[scalar-relativistic Hartree-Fock] isolated system of one neutral sulfur atom and one neutral yttrium atom, head-on impact, CM-frame energies, lowest electronic state obtained (remark: not checked against measurements): distance of closest approach r0 at E = 1 eV = 1.817 Å, distance of closest approach r0 at E = 3 eV = 1.746 Å, distance of closest approach r0 at E = 10 eV = 1.586 Å, distance of closest approach r0 at E = 30 eV = 1.349 Å, distance of closest approach r0 at E = 100 eV = 1.053 Å, distance of closest approach r0 at E = 300 eV = 0.787 Å
[scalar-relativistic CCSD(T)] isolated system of one neutral yttrium atom and one neutral molybdenum atom, head-on impact, CM-frame energies, lowest electronic state obtained (remark: not checked against measurements): distance of closest approach r0 at E = 3 eV = 1.750 Å, distance of closest approach r0 at E = 10 eV = 1.584 Å, distance of closest approach r0 at E = 30 eV = 1.389 Å, distance of closest approach r0 at E = 100 eV = 1.141 Å, distance of closest approach r0 at E = 300 eV = 0.908 Å, distance of closest approach r0 at E = 1000 eV = 0.657 Å
[scalar-relativistic CCSD(T)] isolated system of one neutral hydrogen atom and one neutral manganese atom, head-on impact, CM-frame energies, lowest electronic state obtained (remark: not checked against measurements; less sure, as one determinant describes the pair poorly): distance of closest approach r0 at E = 1 eV = 1.152 Å, distance of closest approach r0 at E = 3 eV = 1.036 Å
[scalar-relativistic ωB97M-V] isolated system of one neutral calcium atom and one neutral krypton atom, head-on impact, CM-frame energies, lowest electronic state obtained (remark: not checked against measurements): distance of closest approach r0 at E = 1 eV = 2.524 Å, distance of closest approach r0 at E = 3 eV = 2.148 Å, distance of closest approach r0 at E = 10 eV = 1.782 Å, distance of closest approach r0 at E = 30 eV = 1.449 Å, distance of closest approach r0 at E = 100 eV = 1.091 Å, distance of closest approach r0 at E = 300 eV = 0.808 Å
[scalar-relativistic MP2] isolated system of one neutral silicon atom and one neutral titanium atom, head-on impact, CM-frame energies, lowest electronic state obtained (remark: not checked against measurements): distance of closest approach r0 at E = 1 eV = 1.698 Å, distance of closest approach r0 at E = 3 eV = 1.603 Å, distance of closest approach r0 at E = 10 eV = 1.420 Å, distance of closest approach r0 at E = 30 eV = 1.179 Å, distance of closest approach r0 at E = 300 eV = 0.671 Å, distance of closest approach r0 at E = 1000 eV = 0.4371 Å
[scalar-relativistic ωB97M-V] isolated system of one neutral potassium atom and one neutral hafnium atom, head-on impact, CM-frame energies, lowest electronic state obtained (remark: not checked against measurements; lacks spin-orbit coupling, which matters here): distance of closest approach r0 at E = 1 eV = 2.442 Å, distance of closest approach r0 at E = 3 eV = 2.078 Å, distance of closest approach r0 at E = 10 eV = 1.716 Å, distance of closest approach r0 at E = 30 eV = 1.409 Å, distance of closest approach r0 at E = 100 eV = 1.090 Å
[scalar-relativistic PBE0] isolated system of one neutral xenon atom and one neutral gold atom, head-on impact, CM-frame energies, lowest electronic state obtained (remark: not checked against measurements): distance of closest approach r0 at E = 1 eV = 2.322 Å, distance of closest approach r0 at E = 3 eV = 2.099 Å, distance of closest approach r0 at E = 10 eV = 1.833 Å, distance of closest approach r0 at E = 30 eV = 1.575 Å, distance of closest approach r0 at E = 100 eV = 1.288 Å, distance of closest approach r0 at E = 300 eV = 1.039 Å
[scalar-relativistic MP2] an isolated pair of neutral Mn and Rh atoms, lowest electronic state found, head-on collision, by centre-of-mass energy (remark: not checked against measurements): distance of closest approach r0 at E = 1 eV = 1.766 Å, distance of closest approach r0 at E = 3 eV = 1.663 Å, distance of closest approach r0 at E = 100 eV = 1.009 Å, distance of closest approach r0 at E = 300 eV = 0.802 Å, distance of closest approach r0 at E = 1000 eV = 0.600 Å, distance of closest approach r0 at E = 3000 eV = 0.420 Å
[scalar-relativistic LDA] an isolated pair of neutral F and Ru atoms, lowest electronic state found, head-on collision, by centre-of-mass energy (remark: not checked against measurements): distance of closest approach r0 at E = 1 eV = 1.362 Å, distance of closest approach r0 at E = 3 eV = 1.322 Å, distance of closest approach r0 at E = 10 eV = 1.224 Å, distance of closest approach r0 at E = 30 eV = 1.066 Å, distance of closest approach r0 at E = 100 eV = 0.848 Å, distance of closest approach r0 at E = 300 eV = 0.655 Å
[scalar-relativistic MP2] isolated system of one neutral copper atom and one neutral tungsten atom, head-on impact, CM-frame energies, lowest electronic state obtained (remark: not checked against measurements; lacks spin-orbit coupling, which matters here): distance of closest approach r0 at E = 10 eV = 1.531 Å, distance of closest approach r0 at E = 30 eV = 1.315 Å
[scalar-relativistic ωB97M-V] isolated system of one neutral boron atom and one neutral rubidium atom, head-on impact, CM-frame energies, lowest electronic state obtained (remark: not checked against measurements): distance of closest approach r0 at E = 1 eV = 1.944 Å, distance of closest approach r0 at E = 3 eV = 1.713 Å, distance of closest approach r0 at E = 10 eV = 1.374 Å, distance of closest approach r0 at E = 30 eV = 1.097 Å, distance of closest approach r0 at E = 100 eV = 0.818 Å, distance of closest approach r0 at E = 300 eV = 0.572 Å
[scalar-relativistic ωB97M-V] isolated system of one neutral copper atom and one neutral mercury atom, head-on impact, CM-frame energies, lowest electronic state obtained (remark: not checked against measurements): distance of closest approach r0 at E = 1 eV = 2.052 Å, distance of closest approach r0 at E = 3 eV = 1.887 Å, distance of closest approach r0 at E = 10 eV = 1.654 Å, distance of closest approach r0 at E = 30 eV = 1.415 Å, distance of closest approach r0 at E = 100 eV = 1.143 Å, distance of closest approach r0 at E = 300 eV = 0.897 Å
[scalar-relativistic CCSD(T)] an isolated pair of neutral Be and Pb atoms, lowest electronic state found, head-on collision, by centre-of-mass energy (remark: not checked against measurements; lacks spin-orbit coupling, which matters here): distance of closest approach r0 at E = 1 eV = 1.840 Å, distance of closest approach r0 at E = 3 eV = 1.685 Å, distance of closest approach r0 at E = 10 eV = 1.430 Å, distance of closest approach r0 at E = 30 eV = 1.143 Å, distance of closest approach r0 at E = 100 eV = 0.852 Å
[scalar-relativistic LDA] isolated system of one neutral boron atom and one neutral vanadium atom, head-on impact, CM-frame energies, lowest electronic state obtained (remark: not checked against measurements): distance of closest approach r0 at E = 1 eV = 1.279 Å, distance of closest approach r0 at E = 3 eV = 1.210 Å, distance of closest approach r0 at E = 10 eV = 1.063 Å, distance of closest approach r0 at E = 30 eV = 0.889 Å, distance of closest approach r0 at E = 100 eV = 0.686 Å, distance of closest approach r0 at E = 300 eV = 0.4939 Å
[scalar-relativistic ωB97M-V] isolated system of one neutral tin atom and one neutral bismuth atom, head-on impact, CM-frame energies, lowest electronic state obtained (remark: not checked against measurements; lacks spin-orbit coupling, which matters here): distance of closest approach r0 at E = 1 eV = 2.107 Å, distance of closest approach r0 at E = 3 eV = 2.007 Å, distance of closest approach r0 at E = 10 eV = 1.814 Å, distance of closest approach r0 at E = 30 eV = 1.578 Å, distance of closest approach r0 at E = 100 eV = 1.295 Å
[scalar-relativistic Hartree-Fock] isolated system of one neutral calcium atom and one neutral thallium atom, head-on impact, CM-frame energies, lowest electronic state obtained (remark: not checked against measurements; lacks spin-orbit coupling, which matters here): distance of closest approach r0 at E = 1 eV = 2.548 Å, distance of closest approach r0 at E = 3 eV = 2.216 Å, distance of closest approach r0 at E = 10 eV = 1.847 Å, distance of closest approach r0 at E = 30 eV = 1.507 Å, distance of closest approach r0 at E = 100 eV = 1.163 Å
[scalar-relativistic ωB97M-V] isolated system of one neutral titanium atom and one neutral krypton atom, head-on impact, CM-frame energies, lowest electronic state obtained (remark: not checked against measurements): distance of closest approach r0 at E = 1000 eV = 0.554 Å, distance of closest approach r0 at E = 3000 eV = 0.384 Å
[scalar-relativistic MP2] isolated system of one neutral iron atom and one neutral rhodium atom, head-on impact, CM-frame energies, lowest electronic state obtained (remark: not checked against measurements; less sure, as one determinant describes the pair poorly; far from CCSD(T), as second order isn't enough): distance of closest approach r0 at E = 1 eV = 1.593 Å, distance of closest approach r0 at E = 3 eV = 1.551 Å
[scalar-relativistic r2SCAN] an isolated pair of neutral Sc and Zn atoms, lowest electronic state found, head-on collision, by centre-of-mass energy (remark: not checked against measurements): distance of closest approach r0 at E = 1000 eV = 0.519 Å, distance of closest approach r0 at E = 3000 eV = 0.3536 Å
[scalar-relativistic r2SCAN] isolated system of one neutral neon atom and one neutral nickel atom, head-on impact, CM-frame energies, lowest electronic state obtained (remark: not checked against measurements): distance of closest approach r0 at E = 1 eV = 1.762 Å, distance of closest approach r0 at E = 3 eV = 1.522 Å, distance of closest approach r0 at E = 10 eV = 1.269 Å, distance of closest approach r0 at E = 30 eV = 1.058 Å, distance of closest approach r0 at E = 100 eV = 0.819 Å, distance of closest approach r0 at E = 300 eV = 0.599 Å
[scalar-relativistic Hartree-Fock] isolated system of one neutral aluminum atom and one neutral selenium atom, head-on impact, CM-frame energies, lowest electronic state obtained (remark: not checked against measurements): distance of closest approach r0 at E = 1 eV = 1.723 Å, distance of closest approach r0 at E = 3 eV = 1.643 Å, distance of closest approach r0 at E = 10 eV = 1.475 Å, distance of closest approach r0 at E = 30 eV = 1.242 Å, distance of closest approach r0 at E = 100 eV = 0.936 Å, distance of closest approach r0 at E = 300 eV = 0.702 Å
[scalar-relativistic PBE0] isolated system of one neutral fluorine atom and one neutral rhodium atom, head-on impact, CM-frame energies, lowest electronic state obtained (remark: not checked against measurements): distance of closest approach r0 at E = 1000 eV = 0.4646 Å, distance of closest approach r0 at E = 3000 eV = 0.3034 Å
[scalar-relativistic LDA] isolated system of one neutral fluorine atom and one neutral platinum atom, head-on impact, CM-frame energies, lowest electronic state obtained (remark: not checked against measurements): distance of closest approach r0 at E = 1000 eV = 0.506 Å, distance of closest approach r0 at E = 3000 eV = 0.345 Å
[scalar-relativistic CCSD(T)] isolated system of one neutral antimony atom and one neutral lanthanum atom, head-on impact, CM-frame energies, lowest electronic state obtained (remark: not checked against measurements): distance of closest approach r0 at E = 1 eV = 2.207 Å, distance of closest approach r0 at E = 3 eV = 2.110 Å, distance of closest approach r0 at E = 10 eV = 1.911 Å, distance of closest approach r0 at E = 30 eV = 1.646 Å, distance of closest approach r0 at E = 100 eV = 1.313 Å, distance of closest approach r0 at E = 300 eV = 1.019 Å